Calculated properties

At the PET-MAD-S 1.6 (machine-learned potential) level, antiperovskite Li3TeH shows a volume of 14.9 Å³ per atom.

At the GGA-PBEsol level, CaZn3O4 (R3m) shows a calculated smallest direct gap of 1.009 eV.

At the HSE level, La4N2Te3 (No. 15) (cell parameters taken from La4N2Se3) shows a lowest optical phonon at the zone centre (negative if imaginary) of 65.06 cm⁻¹.

At the GGA-PBEsol level, Li2CdSiS2Te2 (Fmm2) shows a shear modulus (Hill average) of 14.18 GPa, a Young's modulus (Hill average) of 37.35 GPa, a highest zone-centre vibration of the computed cell of 458.0 cm⁻¹, a Poisson's ratio (Hill average) of 0.317, a longitudinal speed of sound in a polycrystal of 3.633 km/s and a transverse speed of sound in a polycrystal of 1.880 km/s.

According to SevenNet-0 (machine-learned potential), PdSbAs (No. 31) ((001) plane strained biaxially by +0.8%) (remark: doubtful: it relaxed to a cell whose proportions differ from the given one's by over 8%) has an energy relative to the unstrained cell of 0.648 meV/atom and a mean in-plane stress, positive in tension of 0.615 GPa.

According to HISS, Al3Ag2Sr (No. 191) (remark: without LO-TO splitting) has a highest zone-center phonon of 345 cm⁻¹.

At the HSE level, Sn2Hf (No. 139) (cell parameters taken from NbSn2) shows a density of states within about 0.2 eV of the Fermi level of 0.682 states/eV per atom and a mean Fermi velocity of 6.345 10⁵ m/s.

At the r²SCAN level, ordered Cs0.75Rb0.25I (No. 65) shows a volume of 57.0 Å³ per atom.